Calculated properties

With PBEsol+D3(BJ), we obtain for tetragonal BeCdSe2 (space group P-4m2) (remark: doubtful: it includes the strain energy of another functional's geometry) an energy of mixing from BeSe and CdSe in the F-43m structure of 47.36 meV/atom.
Calculations on BeCd3Se4 (space group P-43m) with PBEsol+D3(BJ) (remark: doubtful: it includes the strain energy of another functional's geometry) yield an energy of mixing from BeSe and CdSe in the F-43m structure of 23.92 meV/atom.